First-principles data

rubidium potassium mercury telluride RbKHgTe (F-43m, no. 216) by DFT-r2SCAN -> hole mass (harmonic mean over directions) 0.663 m_e
Cu2CdSnSe2S2 (Fmm2) by r2SCAN+D3(BJ)+SOC (remark: doubtful: the gap is so narrow that the bands may be inverted) -> hole mass (harmonic mean over directions) 0.362 m_e
indium gallium antimonide InGa<sub>5</sub>Sb<sub>6</sub> (P-4m2, no. 115) by mTASK -> hole mass (harmonic mean over directions) 0.069 m_e
scandium gold oxide ScAuO<sub>2</sub> (P6<sub>3</sub>/mmc, no. 194), +1% biaxial strain in the (0001) plane by LAK -> hole mass (harmonic mean over directions) 0.661 m_e
Mg2Ag2Ga2Se3S3 (P1) by optPBE-vdW -> hole mass (harmonic mean over directions) 1.024 m_e, energy of mixing from MgAgGaSe3 and MgAgGaS3 in the Cm structure 5.045 meV/atom
MgGeO<sub>3</sub> (magnesium metagermanate) (Pmma, no. 51) by r2SCAN+D3(BJ) -> hole mass (harmonic mean over directions) 2.697 m_e
titanium tin sulfide TiSn<sub>3</sub>S<sub>8</sub> (R-3m, no. 166) by DFT-r2SCAN (remark: doubtful) -> hole mass (harmonic mean over directions) 0.993 m_e
yttrium scandium indium nitride YScIn<sub>2</sub>N<sub>4</sub> (I4/mmm, no. 139) by DFT-r2SCAN -> hole mass (harmonic mean over directions) 0.600 m_e
Na<sub>2</sub>LiOCl (P4/mmm, no. 123) by MS0 (remark: doubtful) -> hole mass (harmonic mean over directions) 2.949 m_e
thallium lithium copper bromide TlLiCu<sub>2</sub>Br<sub>4</sub> (I222, no. 23) by DFT-PBEsol -> hole mass (harmonic mean over directions) 1.159 m_e, shear modulus (Hill average) 5.93 GPa, Young's modulus (Hill average) 15.77 GPa, Poisson's ratio (Hill average) 0.329, longitudinal speed of sound in a polycrystal 2.131 km/s
Rb<sub>2</sub>AgBiCl<sub>6</sub> (rubidium silver bismuth chloride) (Fm-3m, no. 225), on the lattice of Cs2AgBiCl6 by DFT (LDA) -> hole mass (harmonic mean over directions) 0.400 m_e
Ga2B4As3Sb3 (P3m1) by rMGGAC -> hole mass (harmonic mean over directions) 0.239 m_e
KAlSeTe (I2<sub>1</sub>2<sub>1</sub>2<sub>1</sub>, no. 24) by DFT-r2SCAN -> hole mass (harmonic mean over directions) 0.671 m_e
GaAl2Te3 (C2/m) by DFT (LDA) -> hole mass (harmonic mean over directions) 0.414 m_e
Rb<sub>2</sub>HgBr<sub>3</sub>Cl (Cm, no. 8) by DFT-r2SCAN (remark: doubtful: two programs disagree under PBEsol) -> hole mass (harmonic mean over directions) 1.640 m_e
CuGa<sub>2</sub>AsSeS (C222<sub>1</sub>, no. 20) by MVS -> hole mass (harmonic mean over directions) 0.412 m_e
calcium zinc oxide Ca<sub>2</sub>Zn<sub>3</sub>O<sub>5</sub> (R-3m, no. 166) by DFT-PBEsol (remark: doubtful) -> hole mass (harmonic mean over directions) 0.927 m_e
Ag<sub>2</sub>SiSe<sub>3</sub> (Cmc2<sub>1</sub>, no. 36) by DFT-PBEsol -> hole mass (harmonic mean over directions) 0.608 m_e, shear modulus (Hill average) 14.73 GPa, Young's modulus (Hill average) 40.49 GPa, highest zone-centre vibration of the computed cell 437.8 cm⁻¹, Poisson's ratio (Hill average) 0.374, longitudinal speed of sound in a polycrystal 3.626 km/s
Al<sub>4</sub>NPSbAs (I-4, no. 82) by mBJ -> hole mass (harmonic mean over directions) 0.942 m_e
MgLu2O4 (Cmce) by optB88-vdW (remark: doubtful) -> hole mass (harmonic mean over directions) 2.214 m_e
Na7LiTe4 (P-43m) by EV93 -> hole mass (harmonic mean over directions) 0.793 m_e
NaMgCuF6 (P312) by DFT-r2SCAN (remark: doubtful) -> hole mass (harmonic mean over directions) 6.667 m_e
LiTiRuBi (F-43m) by optPBE-vdW -> hole mass (harmonic mean over directions) 0.769 m_e, shear modulus (Hill average) 37.76 GPa, Young's modulus (Hill average) 102.4 GPa, elastic constant C11 157.3 GPa, elastic constant C12 99.01 GPa
Cd<sub>2</sub>BeZnS<sub>3</sub>Se (Pm, no. 6) by DFT (LDA) -> hole mass (harmonic mean over directions) 0.327 m_e